DFT results

According to HSE06, GaAl₃As₂Bi₂ (P3m1) has a volume per atom of 27.3 Å³ per atom.
At the mBEEF level, HgPb₃S₃Se (Pmmm) shows a volume per atom of 26.1 Å³ per atom.